Simulation summary

Crystal  Symmetry  Theory  Result
LaCo4Sn6  I-42m  r²SCAN  Co atomic magnetic moment μ(Co) 0.64 Bohr magnetons
ScHf5N6  C2/m  r²SCAN  free-carrier plasma frequency 7.33 eV; Fermi-surface rms average of v_F 9.31 ×10⁵ m/s; interconnect figure of merit ρλ 8.98 ×10⁻¹⁶ Ω m²; minimum plasma frequency 6.86 eV; plasma frequency along the direction where it is highest 7.78 eV; product of resistivity and electron mean free path along the most favourable axis 8.09 ×10⁻¹⁶ Ω m²
C9H11Cl3N6Pt  P21/m  r2SCAN+rVV10 shifted to the HSE06 gap  RI at 589 nm (along b) 1.82; refractive index n for 589 nm light polarised at 13° to the c axis 1.85; refractive index at 589 nm for light polarized at 18° to a 1.95
TiNiPt6  P4/mmm  r²SCAN  crystallographic density D_x 18 g/cm3
Ca6Ag5Ga  Cmmm  r²SCAN  L* 81; color coordinate a* 1; CIELAB b* 15; C*_ab 15
K3PaU2As6  C2/m  HSE06  theoretical smallest valence-to-conduction band separation at the same k-point 1.44 eV
MgPd8In2  C2/m  r²SCAN  4d-projected electron count per Pd site in the occupied bands 9.4; band center ε_4d − E_F of occupied Pd states -2.63 eV; 5s-projected electron count per In site in the occupied bands 1.1; band center ε_5s − E_F of occupied In states -6.40 eV; 5p-projected electron count per In site in the occupied bands 2.0; band center ε_5p − E_F of occupied In states -3.74 eV
V2Mn2Ga  Pm  r²SCAN  volume 14 Å³/atom